Simulation summary

Compound; Symmetry; Case; Functional; Remark; EA [eV]; measured
Zn3MgO4(11-20) slab; R-3m, No. 166; 7.6 Å film; HSE03; doubtful: the step to a band edge, which was taken from another method's bands, may not hold here; 4.08; -
CdK2SiSe4(100) slab; I-4, No. 82; 7.5 Å film; DFT (PBE); -; 3.62; -
cubic double perovskite NbYBa2O6(110) slab; -; 6.0 Å film; DFT (PBEsol); -; 2.62; -
MgF2(001) slab; Pa-3, No. 205; 9.9 Å film; r2SCAN meta-GGA; -; 2.08; -
α-quartz GeO2(0001) slab; -; 9.5 Å film; DFT (PBE); -; 4.61; -
α-Ge(111) slab; -; 19.5 Å film, hydrogen-capped; PBE+D3; -; 4.17; -
BAs; -; sheet; DFT (PBE); -; 4.16; -
r-BN; R3m, No. 160; 2D sheet, 2 layers; HSE06 hybrid DFT; doubtful; 0.97; BN (cubic, F-43m): electron affinity -0.3 eV
BaCl2; -; slab model of the (110) surface, about 10 Å thick, with Ca for the outermost Ba; HSE06@PBE; -; 1.90; -
hexagonal diamond Si; P63/mmc; (10-10) surface, 10.0 Å film, hydrogen-capped; PBE0@PBE; doubtful: differences from other cells or methods may come from unequal k-meshes, smearings or other settings; 3.12; -
GaInPSb(11-20) slab; P3m1, No. 156; 4.2 Å film; DFT (PBE); -; 3.83; -
Ga3AlTeSeS2; -; 2D sheet; DFT (PBEsol); doubtful; 4.11; -